Computed values

| crystal | symmetry | case | method | remark | result |
|---|---|---|---|---|---|
| gas-phase reaction CH3NCHC(CH2)OH → CH2C(OH)CHN + CH3 | - | - | r2SCAN-D4//PBE0-D3(BJ) | - | ΔH_r(T = 298 K) 306.5 kJ/mol |
| 3-hexyne adsorbed on amorphous SiO2 with 4.1 Si-CH3 per nm² | - | coverage 0.69 per nm², reacted: C7H13 (with CH3 from the surface, on Si) | ωB97M-V//r2SCAN+rVV10 | not checked against measurements; one small patch, and a learned potential made the glass; other products may be lower | reactive adsorption energy E_ads vs. gas-phase adsorbate (more negative = stronger binding) -1.58 eV |
| short-circuited metal-insulator-metal stack (metal: Pt(111), insulator: wurtzite Al0.67Sc0.33N(0001)) | - | 8 cation planes thick, ordered alloy with zigzag chains of the rarer cation, at +1% biaxial strain, fcc Pt strained to fit the film, abrupt single-domain model | RPBE on r2SCAN+rVV10 geometries | the same calculation in HSE06 missed its lab check | conduction-band offset from the electrode Fermi level (P away from the interface) 1.54 eV; electron barrier Φ_e at the interface with positive bound polarization charge 1.72 eV; depth of the valence-band maximum below the electrode Fermi level (P away from the interface) 1.20 eV; Schottky barrier for holes Φ_Bp (P toward the contact) 1.02 eV |
| hydroxylated alpha-Al2O3 (0001) surface with 15.3 bridging OH groups per square nanometre | - | reaction O-AlMe(OiPr)* + H2O → O-Al(OH)(OiPr)* + CH4 (co-reactant's ligand exchange; following O-H* + AlMe2(OiPr) → O-AlMe(OiPr)* + CH4; the grafted Al is bonded to one O and one OH of the surface), 1.37 nm² slab cell | rev-vdW-DF2//r2SCAN+rVV10 | r2SCAN+rVV10 missed its lab check on barriers | activation energy from the adsorbed state 0.78 eV; apparent barrier referenced to separated reactants 0.01 eV; energy barrier of the reverse surface reaction, from adsorbed products 1.70 eV |
| 4H-SiC | P6_3mc | pair made of a B dopant on a Si site and a N dopant on a C site, 4H host, defect with charge 0 and trigonal C3v symmetry | r2SCAN meta-GGA | - | average B–C bond length over 3 bonds to the defect B 1.659 angstrom; average N–Si bond length over 3 bonds to the defect N 1.803 angstrom; net spin magnetic moment 0 μ_B |
| YRhIn | P-62m | geometry optimized at the r²SCAN level | r2SCAN meta-GGA | - | G/A (ballistic) across (0001) 0.485 ×10¹⁵ S/m²; G/A (ballistic) across (10-10) 0.318 ×10¹⁵ S/m²; G/A (ballistic) across (11-20) 0.322 ×10¹⁵ S/m²; G/A (ballistic) across (10-11) 0.483 ×10¹⁵ S/m² |
| C_i near the SiO2/4H-SiC(11-20) interface | - | in SiO2 (amorphous), d = 0.9 Å from interface 1, bonded neighbours 1 C + 2 Si and 1 C + 2 Si in charge states +2 and -2, respectively | HSE06 hybrid DFT | one site in one model; includes a wider rearrangement of the stack; the defect moves or rebonds away from this site; this method missed its lab check | disproportionation energy U_eff for 2 D^q → D^(q+1) + D^(q−1), q = 0 1.53 eV |
| monoclinic ZrO2 | P21/c | Al on Zr's site, in its lowest form at each charge | HSE06 hybrid DFT | not checked against measurements | E_f(strained) − E_f(unstrained) for q = -1 at E_F = E_VBM, hydrostatic ΔV/V_0 = -1.5% -83 meV; E_f(strained) − E_f(unstrained) for q = -1 at E_F = E_VBM, hydrostatic ΔV/V_0 = +1.5% 97 meV; change in defect formation energy at -2% biaxial strain in the (001) plane for charge state -1, with the Fermi level at the VBM -269 meV; change in defect formation energy at +2% biaxial strain in the (001) plane for charge state -1, with the Fermi level at the VBM 236 meV; ΔE_f (q = -1, E_F = E_VBM) at -1% strain under uniaxial stress along [100] 3 meV; ΔE_f (q = -1, E_F = E_VBM) at +1% strain under uniaxial stress along [100] 3 meV |
| OH/NH-covered β-Si3N4(0001), with 6.0 OH nm⁻² and 6.0 NH nm⁻² | - | reaction O-H* + hexyne → O-(hexyne·H)* (hexyne = 3-hexyne), lateral cell area: 1.50 nm² | ωB97M-V//r2SCAN+rVV10 | r2SCAN+rVV10 missed its lab check on barriers; the slab has a lower form | activation barrier from the adsorbed state 2.10 eV; transition-state energy referenced to the reactants at infinite separation 1.41 eV |
| a-InGaZnO (In:Ga:Zn = 2:1:3) | - | O atom (bonded to 1 In, 1 Ga and 1 Zn; 3.99 Å from the defect) at an O vacancy holding two H (charge 0; as two H on metals; the missing O was bonded to 1 In and 2 Zn; nearest metals Zn at 2.2 Å, In at 2.2 Å, Zn at 2.4 Å, In at 2.9 Å and Zn at 3.2 Å) | HSE06 on r2SCAN geometries | such values missed their lab check; a learned potential made the glass | C_Q(¹⁷O) -2.61 MHz |
| melt-quenched amorphous InGaZnO4 (quench rate 3 K/ps) | - | O atom (bonded to 2 In and 2 Zn at 2.03 to 2.14 Å), defect-free quenched configuration #1 | HSE06 on r2SCAN geometries | such values missed their lab check; a learned potential made the glass; the sign means little, as η is near 1 | C_Q(¹⁷O) 1.58 MHz |
| a-InGaZnO (In:Ga:Zn = 2:1:2) | - | Ga atom (neighbours O at 1.84, 1.87 and 1.87 Å; H at 1.57 Å; nearest metal In at 3.01 Å; 1.57 Å from the defect) at an O vacancy holding one H (charge +1; as H on metal; the missing O was bonded to 2 Ga and 1 Zn; nearest metals Ga at 1.8 Å, Zn at 2.1 Å, Ga at 2.3 Å, Zn at 2.9 Å and In at 3.2 Å) | LAK ΔSCF on r2SCAN geometries | not checked against measurements; a learned potential made the glass; without the cell's charged background, about 0.2 eV higher per unit of positive charge | Ga 2p chemical shift in binding energy, referenced to the average of all Ga sites in the defect-free film 0.11 eV |